DFT results

compound & symmetry & system & theory & remark & result \\
\hline
Ti2S3Se & Cm & - & LDA & doubtful & density of states within about 0.2 eV of the Fermi level 0.363 states/eV per atom \\
tin hafnium germanide SnHfGe$_2$ & No. 160 & - & GGA-PBEsol & - & density of states within about 0.2 eV of the Fermi level 0.181 states/eV per atom; mean Fermi velocity 2.829 10⁵ m/s \\
Cd-Ag compound CdAg$_3$ & No. 139 & - & LDA & - & density of states within about 0.2 eV of the Fermi level 0.262 states/eV per atom; mean Fermi velocity 14.00 10⁵ m/s \\
S$_2$TaTe$_2$Zr & - & nanosheet & GGA-PBEsol & - & density of states within about 0.2 eV of the Fermi level 0.555 states/eV per atom \\
Pt3PdGeSi3 & Pm & - & LAK & - & density of states within about 0.2 eV of the Fermi level 0.216 states/eV per atom \\
CuSSeV & No. 25 & - & AM05 & - & density of states within about 0.2 eV of the Fermi level 0.443 states/eV per atom; mean Fermi velocity 2.482 10⁵ m/s; spin polarisation near the Fermi level 99.86 %; largest spin moment on one atom 1.885 μB \\
B2NSb & R3m & - & GGA-PBE & - & density of states within about 0.2 eV of the Fermi level 0.206 states/eV per atom; mean Fermi velocity 4.651 10⁵ m/s \\
BrMoP & No. 187 & - & r²SCAN+rVV10 & - & density of states within about 0.2 eV of the Fermi level 0.903 states/eV per atom \\
diniobium nitride & No. 164 & - & GGA-PBE & - & density of states within about 0.2 eV of the Fermi level 0.395 states/eV per atom; mean Fermi velocity 6.068 10⁵ m/s \\
FLu$_3$Si$_2$ & No. 115 & - & GGA-PBE & - & density of states within about 0.2 eV of the Fermi level 0.788 states/eV per atom \\
molybdenum tungsten chromium nitride MoWCr$_2$N$_2$ & No. 99 & - & GGA-PBEsol & - & density of states within about 0.2 eV of the Fermi level 0.541 states/eV per atom \\
C$_2$FV$_3$ & No. 115 & lattice parameters set to Ti$_3$C$_2$F values & r²SCAN & - & density of states within about 0.2 eV of the Fermi level 0.728 states/eV per atom; spin polarisation near the Fermi level 23.76 %; largest spin moment on one atom 1.515 μB \\
ScGe2GaTe5 & P3m1 & - & rVV10 & - & density of states within about 0.2 eV of the Fermi level 0.422 states/eV per atom \\
zirconium niobium titanium silicide ZrNb$_2$TiSi$_4$ & No. 25 & under 10 GPa & GGA-PBEsol & - & density of states within about 0.2 eV of the Fermi level 0.527 states/eV per atom \\
scandium ruthenium iridium phosphide Sc$_3$RuIr$_2$P$_3$ & No. 38 & - & LDA & - & density of states within about 0.2 eV of the Fermi level 0.515 states/eV per atom \\
Ni-Al compound Ni$_3$Al$_4$ & No. 12 & -1.6% axial strain in the [100] direction & GGA-PBEsol & - & density of states within about 0.2 eV of the Fermi level 0.484 states/eV per atom; energy relative to the unstrained cell 0.310 meV/atom; uniaxial stress, positive in tension -0.597 GPa \\